Simulation summary

DFT (LDA) predicts that polar orthorhombic (Pca21) Hf0.5Zr0.5O2 with Lu on 12.5% of the cation sites and Nb on 12.5% of the cation sites (stress-free, one quasi-random Hf12Zr12Lu4Nb4O64 cell, uniform polarization reversal through the tetragonal structure) (remark: the same calculation in r2SCAN+rVV10 missed its lab check; real films switch at far lower fields) has a forward-switching intrinsic E$_c$, from the steepest gradient of the energy–polarization path of 11.8 MV/cm and a backward intrinsic coercive field (maximum-slope estimate from the switching path) of 12.6 MV/cm.

RPBE gives N at the Σ5 (210)[001] symmetric tilt grain boundary in bcc Mo (one solute atom per 0.89 nm²) (remark: the same calculation in r2SCAN missed its lab check) an energy change on moving the solute from an interstitial site in bulk Mo to the most stable segregation site of -2.06 eV.

ωB97X-D3(BJ) predicts that gaseous VOF3 (name: trifluorooxovanadium) has an internuclear separation R(V–O) of 1.536 Å, a center-to-ligand V-F separation of 1.717 Å, a F–V–F angle of 110 degrees and a ∠F–V–O of 109 degrees.

B2GP-PLYP-D3(BJ)//ωB97X-D3(BJ) gives the gas-phase dissociative ionization e⁻ + AlCl2(OH2) → AlCl(OH2)⁺ + Cl + 2 e⁻ (remark: not checked against measurements) an E$_{th}$ (thermochemical, 0 K) of 10.98 eV.

a collision-limit estimate on ωB97M-V//PBE0-D3(BJ) with Lindemann falloff predicts that the gas-phase reaction Ni(EtCp)2 → Ni(EtCp) + EtCp (remark: not checked against measurements) has a log10(k$_{max}$ / s⁻¹) at 300 °C in 100 Pa N$_2$, with k$_{max}$ an upper bound on the rate constant of -10.1.

DFT (PBEsol) predicts that a substitutional As impurity at the N site (AsN) in β-Si$_3$N$_4$ (neutral defect, As relaxed away from the ideal 6h N position) (remark: its small supercell probably lowers the symmetry) has an on-site force constant of As along the softest direction of 9.6 eV/Å², an intermediate principal value of the onsite force-constant tensor Φ$_{ii}$ of the arsenic atom of 20.2 eV/Å² and an on-site force constant of As along the stiffest direction of 30.9 eV/Å².

RPBE at r2SCAN's lattice gives the Sb–N complex (Sb$_\text{Si}$–N$_\text{i}$) in Si (charge state 0, Cs symmetry) an average N–Si bond length (2 bonds of the defect N, 64-site supercell, single k-point) of 1.734 Å.

DFT (r2SCAN) predicts that a substitutional Sb impurity at the Zn site (SbZn) in ZnO (lowest formation energy configuration for each q) (remark: not checked against measurements) has a relaxation volume in charge state +1 with the Fermi level at the valence band maximum of 12.1 Å3, a V$_{rel}$ (q = +1, E$_F$ = CBM) of 13.7 Å3, a rate of change of the formation energy with equibiaxial tensile strain in (001), charge +1, Fermi level at the top of the valence band of -97 meV/%, a lowest slope of formation energy vs. tensile strain among defect orientations, uniaxial stress along [100], charge +1, Fermi level at the valence band maximum of -50 meV/% and a formation energy change per unit tensile strain under [100] uniaxial stress, highest value over orientations, q = +1, E$_F$ at the valence band maximum of -13 meV/%.

ωB97X-D3(BJ) gives the transition state of the gas-phase reaction Si(CH3)3(NHSi(CH3)3) + Si(CH3)(OSiH3)3 → Si(CH3)4 + Si(CH3)3(NHSi(OSiH3)3) (singlet path; second reactant: a molecular model of a methyl; surface modeled: a low-k organosilicate) a bond-forming Si···N distance of 1.79 Å and a Mayer's bond order for the nascent silicon-nitrogen bond of 0.88.

DFT (r2SCAN) gives an O atom (bonded to 1 In and 2 Ga; 3.74 Å from the defect) at interstitial H (charge -1; as H on metal; nearest metals Ga at 1.6 Å, In at 1.8 Å, Ga at 3.3 Å, In at 3.3 Å and In at 3.5 Å) in a-InGaO (In:Ga = 1:1) (remark: not checked against measurements; a learned potential made the glass; usually not the lowest form at this charge; includes a lasting rearrangement of the glass; without the cell's charged background, about 0.2 eV higher per unit of positive charge; with the core hole its sign may differ) an O 1s binding energy shift without final-state effects, relative to the O average in the defect-free film of 0.06 eV and an initial-state O 1s core-level binding energy shift relative to the same atom in the defect-free structure of 0.04 eV.

CCSD(T)//ωB97X-D3(BJ) gives the gas-phase ion-pair formation e⁻ + AcOEt → CH3CH2OCO⁺ + CH3⁻ + e⁻ (parent molecule: ethyl acetate) (remark: not checked against measurements) an E$_{th}$ (thermochemical, 0 K) of 10.95 eV.

DFT (PBEsol) gives a stack of amorphous HfO$_2$ between TiN(001) electrodes with 5.2 extra O atoms/nm² (remark: one small model of the interface) a Bader electron transfer from oxide to electrode per interface area of -5.02 per nm².

RPBE predicts that InP (#216) ((001)[100] shear loading, all other σ$_{ij}$ = 0) has a true (Cauchy) shear stress when sheared by 1.4% of 0.56 GPa, a true (Cauchy) shear stress when sheared by 3.5% of 1.39 GPa, a true (Cauchy) shear stress when sheared by 7% of 2.79 GPa, a true (Cauchy) shear stress when sheared by 10.5% of 4.15 GPa, a true (Cauchy) shear stress when sheared by 14% of 5.46 GPa and a true (Cauchy) shear stress when sheared by 17.5% of 6.71 GPa.

PBEsol ΔSCF on r2SCAN+rVV10 geometries predicts that a C atom (bonded to 2 H and C, and to 2 Ru of the surface) of intact adsorbed (2,4-dimethylpentadienyl)(ethylcyclopentadienyl)ruthenium on clean Ru(0001) surface (0.99 nm⁻² coverage) (remark: its lab check passed, but had no case like this; partly dissociated, with a bond stretched by over 18%) has a C 1s core-level binding energy relative to E$_F$ (calibrated against one experimental peak) of 284.45 eV.

RPBE gives interstitial Rh (Rh$_\text{i}$) in AlRh (#221) (remark: not checked against measurements) an effective E$_f$ of the defect in stoichiometric material at 300 °C of 6.63 eV.

ωB97X-D3(BJ) predicts that gaseous NbCl5(NH3)⁻ (doublet, anion of: amminepentachloroniobium) has a most positive spin population of an individual chlorine atom from Hirshfeld analysis of 0.05 and a Hirshfeld spin population on the NH3 ligand of 0.01.